First-principles data

formula, symmetry, system, theory, remark, result
(061) orthorhombic Al2CoMn2B2 surface, Cmmm, -, r²SCAN, -, γ_surf 1.99 J/m²
2H-AgFeO2, P63/mmc, "temperature: 300, mass of: Ag, mass: 300.0", "Boltzmann equation in r2SCAN+U, with Ag's mass set to 300", without scattering by spins, "r2SCAN+U phonon thermal conductivity in the b direction at room temperature from the Boltzmann transport equation with one element's atomic mass changed 17.83 W m⁻¹ K⁻¹; lattice thermal conductivity along the c axis at room temperature (BTE, r2SCAN+U, one element's mass altered) 21.75 W m⁻¹ K⁻¹"
monoclinic ordered Sc0.25Al0.75N, Cm, -, Boltzmann equation in r2SCAN, -, "fractional contribution of intermode tunnelling to κ_ph at room temperature from the phonon Boltzmann equation in r2SCAN 0.00 %; κ_ph anisotropy ratio (max/min, 300 K, r2SCAN-BTE) 1.50; lowest directional κ_L at room temperature (r2SCAN) 72.6 W m⁻¹ K⁻¹; mean relative phonon linewidth at room temperature (BTE, r2SCAN) 0.30 %; isotropic average of the lattice thermal conductivity tensor at room temperature (Boltzmann transport, r2SCAN meta-GGA) 86.29 W m⁻¹ K⁻¹"
monoclinic MnCa2SbO6, P21/m, -, Boltzmann equation in r2SCAN+U, without scattering by spins, "κ_lat anisotropy ratio (max/min) at room temperature from BTE calculations using r2SCAN with a Hubbard U correction 1.50; minimum over directions of the lattice thermal conductivity κ_l at room temperature from Boltzmann transport using r2SCAN with a Hubbard U correction 3.71 W m⁻¹ K⁻¹; r2SCAN+U BTE lattice thermal conductivity κ_lat at room temperature, averaged over x, y and z 4.84 W m⁻¹ K⁻¹; mean phonon thermal conductivity κ_ph at room temperature and 50 nm grain size calculated using r2SCAN with a Hubbard U correction 3.1 W m⁻¹ K⁻¹"
(015) orthorhombic Fe4Mn surface, Fmmm, -, r²SCAN, -, workfunction 3.74 eV
half-Heusler MgPtSb, F-43m, (110) surface, r²SCAN, -, workfunction 4.41 eV
cubic NiMg3O4, Pm-3m, "temperature: 300, grain: 20", PBEsol, without scattering by spins, "phonon thermal conductivity κ_ph in the best heat-conducting direction at room temperature (Boltzmann transport, PBEsol functional) 33.92 W m⁻¹ K⁻¹; average lattice thermal conductivity of the isotopically pure crystal at room temperature (BTE, PBEsol) 35.97 W m⁻¹ K⁻¹; lattice thermal conductivity along the a axis at room temperature from the Boltzmann transport equation with the PBEsol functional 33.92 W m⁻¹ K⁻¹; κ_ph,b (300 K, PBEsol BTE) 33.92 W m⁻¹ K⁻¹; κ_lat,c (300 K, BTE, PBEsol) 33.92 W m⁻¹ K⁻¹"
Be4Te3Se, I-42m, -, r2SCAN+rVV10, -, D_calc 4.92 g/cc; signed distance to the hull of all other phases (positive above) 22 meV per atom; cohesive energy per atom 3.78 eV atom⁻¹
rhombohedral NbCe6O12, R-3, -, Boltzmann equation in r2SCAN, -, fractional contribution of intermode tunnelling to κ_ph at room temperature from the phonon Boltzmann equation in r2SCAN 8.50 %; mean relative phonon linewidth at room temperature (r2SCAN) 2.3 %
hexagonal Nb3Ba4O12, P63mc, -, HSE06, -, theoretical bandgap 0.00 eV
TbAuSb2, P4/nmm, -, r²SCAN, -, ΔH_f -0.73 eV atom⁻¹
MgTeO4, P2/c, -, r²SCAN, -, ΔH_f -1.77 eV atom⁻¹